crystal; symmetry; case; method; surface energy [J/m2]
N2S3O (131) surface; Cc; -; r2SCAN+rVV10; 0.2
TaPt3; Pmmn; (100) surface; r2SCAN; 2.0